crystal	space group	functional	ΔE<sub>f</sub> [eV/atom]
MnPtS<sub>4</sub>	C2/m	BEEF-vdW	-0.5
Pd4ZnO8	R-3m	SevenNet-l3i5 (machine-learned potential)	-0.4